Calculated properties

BaPd2P2 [I4/mmm] (spin-orbit: if heavy) was studied in anisotropic Eliashberg theory in r2SCAN, where its anisotropic Migdal–Eliashberg critical temperature Tc (r²SCAN, SOC-corrected where applicable) equals 6.7 K.
Ni2CdIn [Fm-3m] (spin-orbit: if heavy) was studied in anisotropic Eliashberg theory in r2SCAN, where its anisotropic Migdal–Eliashberg critical temperature Tc (r²SCAN, SOC-corrected where applicable) equals 0.0 K.
Within anisotropic Eliashberg theory in r2SCAN, AlTi3N4 [Pm-3m] is found to have an anisotropic Migdal–Eliashberg critical temperature Tc (r²SCAN, SOC-corrected where applicable) of 13.5 K.
Sc3ZrC3O [Pm-3m] (spin-orbit: if heavy) was studied in anisotropic Eliashberg theory in r2SCAN, where its anisotropic Migdal–Eliashberg critical temperature Tc (r²SCAN, SOC-corrected where applicable) equals 2.4 K.
Within anisotropic Eliashberg theory in r2SCAN, Ti4C3 [Cmmm] (spin-orbit: if heavy) is found to have an anisotropic Migdal–Eliashberg critical temperature Tc (r²SCAN, SOC-corrected where applicable) of 0.4 K.
antiperovskite La3InO [Pm-3m] (spin-orbit: if heavy) was studied in anisotropic Eliashberg theory in r2SCAN, where its anisotropic Migdal–Eliashberg critical temperature Tc (r²SCAN, SOC-corrected where applicable) equals 0.0 K.
Within anisotropic Eliashberg theory in r2SCAN, Nb4ZnGa9 [Cmmm] (spin-orbit: if heavy) is found to have an anisotropic Migdal–Eliashberg critical temperature Tc (r²SCAN, SOC-corrected where applicable) of 3.0 K.
Sc3GaN [Pm-3m] was studied in anisotropic Eliashberg theory in r2SCAN, where its anisotropic Migdal–Eliashberg critical temperature Tc (r²SCAN, SOC-corrected where applicable) equals 0.0 K.
Sc8O6N [Fm-3m] (spin-orbit: if heavy) was studied in anisotropic Eliashberg theory in r2SCAN, where its anisotropic Migdal–Eliashberg critical temperature Tc (r²SCAN, SOC-corrected where applicable) equals 4.2 K.
Within anisotropic Eliashberg theory in r2SCAN, Sc3H2S2 [R-3m] (spin-orbit: if heavy) is found to have an anisotropic Migdal–Eliashberg critical temperature Tc (r²SCAN, SOC-corrected where applicable) of 0.9 K.
Within anisotropic Eliashberg theory in r2SCAN, C40 NbGe2 is found to have an anisotropic Migdal–Eliashberg critical temperature Tc (r²SCAN, SOC-corrected where applicable) of 7.9 K.
Ti3NbN4 [P3m1] was studied in anisotropic Eliashberg theory in r2SCAN, where its anisotropic Migdal–Eliashberg critical temperature Tc (r²SCAN, SOC-corrected where applicable) equals 9.1 K.